Computed values

According to DFT-HSE06, a neutral Ti-on-Rh antisite in Ti4Rh3 (R-3) (28-atom cell, Rh-rich) (remark: doubtful: it includes the strain energy of another functional's geometry) has a defect formation enthalpy ΔH<sub>f</sub> of 2.89 eV. According to MACE-MPA-0 (machine-learned potential), neutral antimony on the indium site (Sb<sub>In</sub>) (site 4 of 5) in ordered InP<sub>0.8</sub>Sb<sub>0.2</sub> (Cm, no. 8) (pure-element reservoirs, 30-atom supercell) has a defect formation enthalpy ΔH<sub>f</sub> of 1.18 eV. At the r²SCAN+rVV10+SOC level, a neutral missing tungsten atom (V<sub>W</sub>) in ordered W<sub>0.5</sub>Mo<sub>0.5</sub>Rh (Pmm2, no. 25) (pure-element reservoirs, 32-atom supercell) shows a defect formation enthalpy ΔH<sub>f</sub> of 2.93 eV. At the r²SCAN+SOC level, neutral phosphorus on the boron site (P<sub>B</sub>) (next to 4 P) in B<sub>6</sub>P<sub>3</sub>AsSb<sub>2</sub> (Cm, no. 8) (pure-element reservoirs, 36-atom supercell) shows a defect formation enthalpy ΔH<sub>f</sub> of 2.79 eV. At the AM05 level, a neutral missing magnesium atom (V<sub>Mg</sub>) (site 2 of 2) in ordered Mg<sub>0.375</sub>Cd<sub>0.5</sub>Zn<sub>0.125</sub>O (Pmm2, no. 25) (pure-element reservoirs, 32-atom supercell) (remark: doubtful: it includes the strain energy of another functional's geometry) shows a defect formation enthalpy ΔH<sub>f</sub> of 7.48 eV. At the DFT-r2SCAN level, neutral copper on the palladium site (Cu<sub>Pd</sub>) (site 1 of 3) in CuPd<sub>3</sub>O<sub>6</sub> (R3, no. 146) (pure-element reservoirs, 40-atom supercell) shows a defect formation enthalpy ΔH<sub>f</sub> of -0.52 eV. According to DFT-PBEsol, a neutral As vacancy (site 4 of 4) in Al5As4Sb (Cm) (50-atom cell, from the pure elements) has a defect formation enthalpy ΔH<sub>f</sub> of 3.80 eV. At the DFT-PBEsol level, neutral hydrogen in an interstitial position (H<sub>i</sub>) in BiAu<sub>7</sub> (Fm-3m, no. 225) (32-atom simulation cell, Au-rich chemical potentials) shows a defect formation enthalpy ΔH<sub>f</sub> of 0.54 eV. At the PET-OMAD-S (machine-learned potential) level, a neutral B vacancy in In3BN4 (P-43m) (64-atom cell, from the pure elements) shows a defect formation enthalpy ΔH<sub>f</sub> of 6.73 eV. At the PET-OMat-S (machine-learned potential) level, a neutral missing aluminum atom (V<sub>Al</sub>) (next to 1 As and 3 P) in ordered Ga<sub>0.25</sub>Al<sub>0.75</sub>P<sub>0.5</sub>As<sub>0.5</sub> (P3m1, no. 156) (pure-element reservoirs, 32-atom supercell) shows a defect formation enthalpy ΔH<sub>f</sub> of 4.41 eV. At the OFR2 level, a neutral missing aluminum atom (V<sub>Al</sub>) (site 1 of 2) in Al<sub>2</sub>B<sub>4</sub>N<sub>5</sub>As (Cm, no. 8) (pure-element reservoirs, 24-atom supercell) (remark: doubtful: it includes the strain energy of another functional's geometry) shows a defect formation enthalpy ΔH<sub>f</sub> of 4.01 eV. At the DFT-PBEsol level, a neutral Ge vacancy (next to 4 Pt) in Ti4Pt3NiGe4 (Amm2) (24-atom cell, from the pure elements) shows a defect formation enthalpy ΔH<sub>f</sub> of 3.79 eV. According to optB86b-vdW, a neutral missing selenium atom (V<sub>Se</sub>) (site 4 of 4) in Sc<sub>2</sub>GeSe<sub>4</sub> (R3m, no. 160) (pure-element reservoirs, 28-atom supercell) (remark: doubtful: it includes the strain energy of another functional's geometry) has a defect formation enthalpy ΔH<sub>f</sub> of 3.67 eV. According to DFT-HSE06, a neutral missing lanthanum atom (V<sub>La</sub>) in AgLaBaS<sub>3</sub> (P2<sub>1</sub>/m, no. 11) (pure-element reservoirs, 24-atom supercell) (remark: doubtful: it includes the strain energy of another functional's geometry) has a defect formation enthalpy ΔH<sub>f</sub> of 9.46 eV. At the optB88-vdW level, neutral aluminum on the strontium site (Al<sub>Sr</sub>) in AlSr (Cmcm, no. 63) (32-atom simulation cell, Al-rich chemical potentials) (remark: doubtful: it includes the strain energy of another functional's geometry) shows a defect formation enthalpy ΔH<sub>f</sub> of -0.06 eV. According to DFT-r2SCAN, a neutral missing vanadium atom (Va<sub>V</sub>) in Mn<sub>3</sub>V<sub>2</sub>Ta (P4/mmm, no. 123) (pure-element reservoirs, 24-atom supercell) (remark: doubtful) has a defect formation enthalpy ΔH<sub>f</sub> of 2.88 eV.